Calculations on MgZnSi (P6₃/mmc, No. 194) with GGA-PBEsol (remark: without LO-TO splitting) yield a highest optical phonon frequency at Γ of 348 cm^-1.
With GGA-PBEsol, we obtain for Co₂PtMn (Pmmm, No. 47) (remark: not the ground state) a volume of 12 Å³/atom.
Calculations on W₅Ta (P4/mmm, No. 123) (+2% biaxial strain in the (001) plane) with r2SCAN meta-GGA yield a volume of 17 Å³/atom.
With DFT-LDA, we obtain for BaScLiTe₃ (P2₁/m, No. 11) (remark: doubtful: it includes the strain energy of another functional's geometry) a formation enthalpy of -1.4 eV atom⁻¹.
With GGA-PBEsol, we obtain for RhIn₃ (P4₂/mnm, No. 136) (+2.25% biaxial strain in the (110) plane) a computed band gap of 0.0 eV.
Calculations on Sc₄RuAg₃ (P4/mmm, No. 123) with PET-OMat-S (machine-learned potential) yield a wavenumber of the lowest-lying optical phonon at the Brillouin zone centre (negative if imaginary) of 57.78 cm^-1.
Calculations on Mo₂Ru₃IrCo₂ (Pmm2, No. 25) with SevenNet-0 (machine-learned potential) yield a formation enthalpy of -0.1 eV atom⁻¹.
With r²SCAN+D4, we obtain for C6H8As2O4S (P21/m) a volume of 14 Å³/atom.